Relaxed structures from a DFT study of the ligand transfer F* + AlH(CH3)2 → H* + AlF(CH3)2, which hands H to a top Zn atom (originally bonded to 4 F and 1 O) on fluorinated wurtzite ZnO(10-10), with 11.9 F per nm²

They can include metastable forms and reference structures, such as a clean host or a free molecule. Learned potentials proposed many of the starting structures, and made any amorphous part.

A slab (AlC2F32H7O48Zn64), relaxed in r2SCAN+rVV10 with the first 72 atoms held:
154
Lattice="12.232 0 0 -5.4269 10.9622 0 0 0 30" pbc="T T F"
F 7.604 2.604 6
F 3.189 5.344 6
F -1.225 8.085 6
F 6.592 10.825 6
F 5.708 0.108 6.566
F 1.293 2.848 6.566
F 9.11 5.589 6.566
F 4.696 8.329 6.566
Zn 0.763 1.065 7.164
Zn 8.58 3.806 7.164
Zn 4.166 6.546 7.164
Zn -0.249 9.287 7.164
Zn 6.806 1.475 7.353
Zn 2.391 4.216 7.353
Zn -2.023 6.957 7.353
Zn 5.794 9.697 7.353
O 2.419 0.333 7.753
O 10.237 3.073 7.753
O 5.822 5.814 7.753
O 1.407 8.554 7.753
F 8.484 0.379 7.923
F 4.069 3.119 7.923
F -0.345 5.86 7.923
F 7.472 8.6 7.923
O 11.643 0.29 8.563
Zn 10.093 1.431 8.645
O 7.228 3.031 8.563
Zn 5.678 4.171 8.645
O 2.813 5.771 8.563
Zn 1.264 6.912 8.645
O -1.601 8.512 8.563
Zn -3.151 9.652 8.645
Zn 3.641 1.34 8.679
Zn -0.774 4.081 8.679
Zn 7.043 6.822 8.679
Zn 2.629 9.562 8.679
F 5.519 0.695 8.988
F 1.105 3.436 8.988
F 8.922 6.176 8.988
F 4.507 8.917 8.988
Zn 12.2 0.006 10.413
Zn 7.785 2.747 10.413
Zn 3.371 5.487 10.413
Zn -1.044 8.228 10.413
O 9.46 1.704 10.505
O 5.045 4.444 10.505
O 0.63 7.185 10.505
O -3.784 9.925 10.505
O 3.331 1.725 10.573
O -1.083 4.466 10.573
O 6.734 7.206 10.573
O 2.319 9.947 10.573
Zn 6.114 0.017 10.766
Zn 1.699 2.757 10.766
Zn -2.716 5.498 10.766
Zn 5.102 8.238 10.766
Zn 9.171 0.023 11.44
Zn 10.832 2.724 11.447
Zn 4.756 2.763 11.44
Zn 0.342 5.504 11.44
Zn 6.417 5.465 11.447
Zn -4.073 8.244 11.44
Zn 2.002 8.205 11.447
Zn -2.412 10.946 11.447
O 0.27 1.677 11.48
O 6.446 1.766 11.519
O 8.087 4.417 11.48
O 2.031 4.507 11.519
O -2.384 7.247 11.519
O 3.673 7.158 11.48
O -0.742 9.898 11.48
O 5.433 9.988 11.519
O 2.48 0.301 13.341
O 8.664 0.376 13.316
O 10.281 3 13.318
O 4.258 3.133 13.309
Zn 8.624 4.064 13.346
O -0.182 5.84 13.342
O 5.887 5.771 13.339
Zn 4.205 6.804 13.338
O 1.461 8.494 13.346
O 7.666 8.642 13.305
Zn -0.216 9.542 13.347
Zn 0.798 1.341 13.355
Zn 6.993 1.411 13.377
Zn 2.578 4.149 13.373
Zn -1.837 6.906 13.373
Zn 5.989 9.669 13.376
Zn 3.922 1.378 14.043
Zn 7.316 6.879 14
Zn 2.907 9.576 14.033
Zn -0.529 4.085 14.061
O 5.554 0.333 14.197
O 1.139 3.098 14.219
O 8.948 5.838 14.177
O 4.561 8.563 14.177
O 7.288 3.066 14.347
O 2.848 5.821 14.321
O 11.671 0.365 14.352
Zn 9.972 1.372 14.446
Zn 5.608 4.097 14.423
Zn 1.166 6.83 14.437
O -1.561 8.556 14.359
Zn -3.239 9.606 14.445
F 3.322 2.017 15.829
F -1.476 4.289 15.815
F 6.792 7.538 15.805
F 2.303 10.232 15.816
Zn 1.49 2.761 16.121
Zn 9.14 5.504 16.078
Zn 4.916 8.185 16.058
Zn 0.422 10.919 16.09
Zn 0.09 0.142 16.219
Zn 7.872 2.818 16.238
Zn 3.518 5.569 16.162
Zn -0.907 8.247 16.211
O 9.419 1.652 16.332
O 5.03 4.395 16.253
O 0.635 7.089 16.307
O -3.804 9.936 16.287
F 6.212 1.767 16.792
F 5.312 9.961 16.814
F 2.02 4.471 16.935
F -2.572 7.238 16.854
O 0.182 1.83 17.032
O 7.949 4.503 17.046
O 3.69 7.224 17.02
O -0.759 9.909 17.067
Zn 9.064 0.061 17.41
Zn -1.391 2.809 17.377
Zn 4.584 2.868 17.478
Zn 8.006 8.36 17.474
Zn 2.052 7.974 17.616
Zn 6.319 5.229 17.677
Zn 0.343 5.635 17.655
Zn -2.404 10.653 17.667
H -0.582 4.47 18.091
F 6.865 7.022 18.25
F 3.507 1.482 18.264
F 2.507 9.732 18.254
F 5.309 4.051 18.833
F -3.361 9.433 18.828
H 7.074 1.305 18.917
F 1.22 6.811 18.893
F 10.085 0.569 19.022
F 9.778 3.097 18.965
C 7.421 1.521 19.936
Al 9.35 1.789 20.098
H 6.861 2.405 20.257
H 7.08 0.68 20.547
H -0.798 2.093 21.538
C 10.366 1.967 21.737
H 10.047 2.83 22.327
H 10.264 1.09 22.382
